Simulation summary

Formula  System  Method  Remark  Result
reaction Al(Me-amd)(CH3)* → Al(Me-amd)* + CH3* on Ru(0001)  Me-amd: N,N'-dimethylacetamidinate  rev-vdW-DF2  this method puts whole depositions too far uphill  reaction energy with each species adsorbed separately 0.06 eV
the reaction CH* → C* + H* on N-terminated ε-TaN(10-11)  -  r²SCAN+rVV10//rev-vdW-DF2  not checked against measurements  reaction energy with each species adsorbed separately 0.63 eV
Rh(111) with 1.0 O per nm² on its terrace  etch step *Rh + *O → RhO(g) (the Rh is an adatom, and takes O from the terrace), 0.99 nm² cell  RPBE//r²SCAN+rVV10  not checked against measurements; its electronic state is in doubt; r2SCAN+rVV10's magnetism here may be an artefact  ΔE_rxn (to adsorbed products) 0.21 eV
Mo(110) + 5.4 Cl nm⁻² (terrace)  etch step *MoCl2 + *Cl → MoCl3(g) (the Mo is an adatom, and takes Cl from the terrace), 1.12 nm² cell  rev-vdW-DF2//r²SCAN+rVV10  not checked against measurements; the open-shell product is less sure  reaction energy including product desorption 5.25 eV; E_des (from the most stable adsorbed form found) 4.71 eV
amorphous HfO₂ with 6.7 OH per 100 Å² of surface  reaction pyrrole → NC4H4* + H* (by N-H scission), 1.19 nm² cell  ωB97M-V//r²SCAN+rVV10  not checked against measurements; one patch of a glass that a learned potential made  energy of the adsorbed products relative to the separated reactants, with surface annealing -0.76 eV
methylated amorphous SiO2 (a model of SiOCH), with 2.8 Si-CH3 and 1.4 OH per nm²  reaction [C4H12NSi]* + Ru(PhEt)(Et-chd) → [C4H12NSi]Ru(PhEt)* + Et-chd (Ru(PhEt)(Et-chd) = (1-ethyl-1,4-cyclohexadiene)(ethylbenzene)ruthenium) at a full inhibitor layer of bis(dimethylamino)dimethylsilane (bound by SiMe2(NMe2)2 + H* → SiC4H12N* + C2H7N; 0.7 per nm²), 1.45 nm² cell  HSE06-D3(BJ)//r²SCAN+rVV10  not checked against measurements; one patch of a glass that a learned potential made; other bonds change too; the slab may have a lower form  reaction energy from the separated reactants to the separated products 1.72 eV
the reaction SiICH2CHCH2* → CH2CHCH2* + SiI* on Ni/Si-terminated NiSi(111)  -  r²SCAN+rVV10//rev-vdW-DF2  not checked against measurements; the surface itself rearranges  reaction energy with each species adsorbed separately -0.90 eV
Si(111) capped by a monolayer of H, one on each topmost Si  etch step (*Si)SiCl3 → *SiCl + SiCl2(g) (SiCl2 leaving), 1.15 nm² cell  HSE06-D3(BJ)//r²SCAN+rVV10  r2SCAN+rVV10 missed its lab check on desorption  reaction energy including product desorption 2.14 eV; reaction energy of the product desorption step 0.42 eV